PET-OMat-S (machine-learned potential) run on ordered InAs₀.₅Sb₀.₅ (space group P4̄m2) (remark: without LO-TO splitting) finished: top zone-centre optical mode = 185 cm-1
PW91 run on Sc₅InN₆ (space group P2/m), under uniaxial strain of +2% in the [010] direction finished: CBM effective mass = 0.30 m₀